At the MS-PBEl level, tetragonal Au$_{4}$Mg$_{3}$Mn in I4/mmm shows a calculated band gap of 0.00 eV.

At the BEEF-vdW level, orthorhombic Hf$_{3}$Si$_{4}$Ta$_{4}$Ti in Amm2 (-2% uniaxial deformation along [010]) shows a calculated band gap of 0.00 eV.

At the r2SCAN level, LiYbCd in P-6m2 (remark: 4f levels left out) shows a calculated band gap of 0.00 eV.

According to vdW-DF-cx, tetragonal AgAlRhTi in I$\bar{4}$m2 (lattice parameters set to TiCoAgAl values) has a calculated band gap of 0.00 eV.

According to HSE06, Ni3Ag3Ga2 in Pmmm has a calculated band gap of 0.00 eV.

According to r2SCAN, orthorhombic CrHf$_{2}$Si$_{6}$ in C222 has a calculated band gap of 0.00 eV.

At the B1WC level, trigonal As$_{4}$Ba$_{3}$Cu$_{2}$Mg$_{2}$ in P$\bar{3}$m1 (+2% uniaxial deformation along [11$\bar{2}$0]) (remark: doubtful: the step to a band edge, which was taken from another method's bands, may not hold here) shows a calculated band gap of 1.03 eV.

At the HSE06 level, SnBi2Se2Te2 in I-4m2 shows a calculated band gap of 0.00 eV.

According to r2SCANh, monoclinic CdMg$_{2}$Se$_{4}$Zn in Cm has a calculated band gap of 2.59 eV.

According to HSE06, monoclinic Al$_{4}$Ni$_{7}$Y in Pm has a calculated band gap of 0.00 eV.

According to HSE06, trigonal CsF$_{6}$HgLi in P312 has a calculated band gap of 0.00 eV.

According to r2SCAN0, monoclinic CdMg$_{4}$Se$_{8}$Zn$_{3}$ in C2 (+4.5% uniaxial deformation along [001]) has a calculated band gap of 3.69 eV.

According to HSE06, CsRbH2Cl4 in I422 (at 0.5 GPa) has a calculated band gap of 6.72 eV.

At the r2SCANh level, CF-type Al$_{2}$CaO$_{4}$ (-3% equibiaxial strain in (001)) shows a calculated band gap of 6.18 eV.

According to GLLB-SC, rhombohedral Cl$_{6}$HgSi in R$\bar{3}$ has a calculated band gap of 2.98 eV.

According to SCAN+rVV10, orthorhombic BC$_{3}$Fe$_{2}$ in Fmm2 has a calculated band gap of 0.00 eV.